Computed values

AlSiSe (space group R-3m, No. 166); HSE06; theoretical bandgap 1.76 eV
Sc6NiGe2 (space group P-62m, No. 189); r2SCAN; theoretical bandgap 0.00 eV
Y3Fe4B4C3 (space group I4/mmm, No. 139); r2SCAN; theoretical bandgap 0.00 eV
LaMnAl11O19 (space group P63mc, No. 186); HSE06; theoretical bandgap 5.12 eV
C8H14ClN3O4S (space group P21, No. 4); HSE06; theoretical bandgap 4.16 eV
Pd6AuAl2 (space group C2/m); r2SCAN; theoretical bandgap 0.00 eV
La8CuAu2 (space group C2/m, No. 12); r2SCAN; theoretical bandgap 0.00 eV
Sr2CoCuP2 (space group P-6m2, No. 187); HSE06; theoretical bandgap 0.08 eV
C30H22 (space group P-1); HSE06; theoretical bandgap 3.95 eV
RbCoVSe3 (space group P21/m); HSE06; theoretical bandgap 1.09 eV
KIn2Sn2Br7 (space group Imm2, No. 44); HSE06; theoretical bandgap 2.02 eV
CaRh4Zn8 (space group I4/mmm, No. 139); r2SCAN; theoretical bandgap 0.00 eV
SbPO4 (space group P21/m, No. 11); GW (G₀W₀@r²SCAN); theoretical bandgap 6.62 eV
Mn2NbSe6 (space group C2/m, No. 12); HSE06; theoretical bandgap 0.00 eV
Sr3P2S8 (space group P-3m1, No. 164); HSE06; theoretical bandgap 2.67 eV
Tb7RhI12 (space group R-3, No. 148); HSE06 (remark: 4f levels left out); theoretical bandgap 0.45 eV
KNbPSe5 (space group C2/m, No. 12); HSE06; theoretical bandgap 1.29 eV
V7W2Mo2 (space group C2/m); r2SCAN; theoretical bandgap 0.00 eV
Rb2NaZrCl6 (space group Fm-3m, No. 225); HSE06; theoretical bandgap 1.43 eV
CrMoF6 (space group R-3, No. 148); HSE06; theoretical bandgap 3.20 eV
KMgUCl6 (space group P-31c, No. 163); HSE06; theoretical bandgap 3.27 eV
Ba3Sc2PuO9 (space group P-3m1, No. 164); HSE06; theoretical bandgap 2.48 eV
Cs2AgAt5 (space group Fmmm, No. 69); r²SCAN+rVV10; theoretical bandgap 1.08 eV
Rb4SeS (space group R-3m, No. 166); HSE06; theoretical bandgap 2.80 eV
ZnGaAlTe2Se2 (space group C2, No. 5); HSE06; theoretical bandgap 2.26 eV
CoPtCu (space group Pmmn, No. 59); HSE06; theoretical bandgap 0.00 eV
Tl3Nd2PmSe6 (space group C2/m, No. 12); HSE06 (remark: 4f levels left out); theoretical bandgap 1.65 eV
La4Bi2O9 (space group P1); GW (G₀W₀@r²SCAN); theoretical bandgap 4.15 eV
LaCo4Sn6 (space group I-42m, No. 121); r2SCAN; theoretical bandgap 0.00 eV
Na2TlInF6 (space group R3, No. 146); HSE06; theoretical bandgap 5.24 eV
Ba3Ir2O9 (space group R-3c, No. 167); HSE06; theoretical bandgap 2.35 eV
Cu2ZnSnS4 (space group I-42m); HSE06; theoretical bandgap 1.16 eV